{"formula": "KErP2S7", "sg": "P21/c", "xc": "r2SCAN", "compression modulus [GPa]": 24}
{"formula": "Sr2MgCu3Sn4", "sg": "P-4m2", "xc": "r2SCAN", "compression modulus [GPa]": 59}